Computed values

Within r2SCAN, a (0001)-oriented surface of 4H-germanium (H-capped slab of thickness 13.4 Å) is found to have a surface energy referenced to the bulk and molecular H2 of 0.287 J m⁻².